Computed values

1. Cu3In (I4/mmm), (100) surface, 5.7 Å film: BEEF-vdW computed Eg 0.00 eV
2. Fe₇Co₂ (P3̄m1, #164), (0001) surface, t_film = 7.3 Å: r2SCAN meta-GGA computed Eg 0.00 eV
3. InAl₂As₃ (Cc, #9), (0 1 0) surface, t_film = 6.2 Å: r2SCAN meta-GGA computed Eg 0.84 eV
4. SrCaAu2Zn2 (P-3m1), (11-20) surface, 4.5 Å film: HSE12s computed Eg 0.00 eV
5. Sc₃Ir₂In₃, thin (101̄0)-oriented layer, about 13 Å thick, orientation given in the ordered crystal's axes, with yttrium in place of the outermost scandium: HSE06 hybrid DFT computed Eg 0.00 eV
6. CoPSe (Pca21): HSE06 hybrid DFT computed Eg 1.75 eV
7. Pt₂Cu (I4/mmm, #139), (0 0 1) surface, t_film = 22.3 Å: HSE12 computed Eg 0.00 eV
8. Fe₅Co₄Si₃ (Imm2, #44): r2SCAN meta-GGA computed Eg 0.00 eV